Relaxed structures from a DFT study of Hf(HCl)(NH) adsorbed on Hf/N-terminated HfN(100)

They can include metastable forms and reference structures, such as a clean host or a free molecule. Learned potentials proposed many of the starting structures, and made any amorphous part.

A slab (ClH2Hf41N41), relaxed in rev-vdW-DF2 with the first 40 atoms held:
85
Lattice="10.1277 0 0 0 10.1277 0 0 0 25" pbc="T T F"
N 0.01 0 6
Hf 5.074 0 6
N 3.048 1.013 6
Hf 8.112 1.013 6
Hf 1.023 2.026 6
N 6.087 2.026 6
Hf 4.061 3.038 6
N 9.125 3.038 6
N 2.035 4.051 6
Hf 7.099 4.051 6
Hf 0.01 5.064 6
N 5.074 5.064 6
Hf 3.048 6.077 6
N 8.112 6.077 6
N 1.023 7.089 6
Hf 6.087 7.089 6
N 4.061 8.102 6
Hf 9.125 8.102 6
Hf 2.035 9.115 6
N 7.099 9.115 6
Hf 0.01 0 8.265
N 5.074 0 8.265
Hf 3.048 1.013 8.265
N 8.112 1.013 8.265
N 1.023 2.026 8.265
Hf 6.087 2.026 8.265
N 4.061 3.038 8.265
Hf 9.125 3.038 8.265
Hf 2.035 4.051 8.265
N 7.099 4.051 8.265
N 0.01 5.064 8.265
Hf 5.074 5.064 8.265
N 3.048 6.077 8.265
Hf 8.112 6.077 8.265
Hf 1.023 7.089 8.265
N 6.087 7.089 8.265
Hf 4.061 8.102 8.265
N 9.125 8.102 8.265
N 2.035 9.115 8.265
Hf 7.099 9.115 8.265
Hf 8.142 1.02 10.517
Hf 4.032 3.029 10.521
Hf 7.115 4.044 10.524
Hf 0.022 5.033 10.519
Hf 3.051 6.089 10.527
Hf 6.057 7.104 10.506
Hf 9.139 8.126 10.521
Hf 2.047 9.129 10.526
Hf 5.048 10.11 10.525
N 3.042 1.012 10.571
Hf 1.015 2.012 10.634
N 6.083 2.02 10.568
N 9.129 3.033 10.558
N 2.037 4.051 10.559
N 5.077 5.061 10.563
N 8.11 6.087 10.563
N 1.022 7.09 10.567
N 4.056 8.102 10.551
N 7.097 9.118 10.568
N 0.012 10.12 10.577
Hf 6.085 2.034 12.7
Hf 5.083 5.06 12.709
Hf 8.108 6.09 12.696
Hf 1.026 7.079 12.708
Hf 7.079 9.116 12.708
N 5.093 0.002 12.831
Hf 3.117 0.984 12.804
N 8.077 1.004 12.763
N 1.016 2.017 12.849
N 4.081 3.043 12.798
Hf 9.056 3.087 12.804
Hf 2.068 4.11 12.799
N 10.124 5.086 12.795
N 3.057 6.096 12.801
N 6.092 7.085 12.8
N 9.112 8.084 12.839
N 2.05 9.089 12.755
N 7.082 4.063 12.866
Hf 4.065 8.071 12.936
Hf 10.1 10.063 12.951
H 4.09 8.068 14.835
Hf 0.986 2.027 14.912
N 0.138 0.238 15.046
Cl 2.108 4.2 15.487
H 10.022 9.664 15.747
